First-principles data

orthorhombic TiSb4 (Ibam, No. 72), using the TiBi4 cell parameters; HISS+SOC; density of states within about 0.4 eV of the Fermi level 0.425 states/eV per atom
tetragonal WSe3 (P4/mbm, No. 127); r2SCAN+rVV10 (remark: doubtful: it includes the strain energy of another functional's geometry); formation energy 0.01 eV/atom
Fe2PtAlC (P4/mmm), on the lattice of Fe2NiAlC; LDA; density of states within about 0.2 eV of the Fermi level 0.686 states/eV per atom; largest spin moment on one atom 0.000 μB
rhombohedral GaCoF6 (R-3, No. 148), uniaxially strained by -0.75% along [0001]; PBEsol; density of states within about 0.2 eV of the Fermi level 0.767 states/eV per atom; spin polarisation near the Fermi level -100 %; largest spin moment on one atom 3.111 μB; energy relative to the unstrained cell 0.221 meV/atom; uniaxial stress, positive in tension -0.670 GPa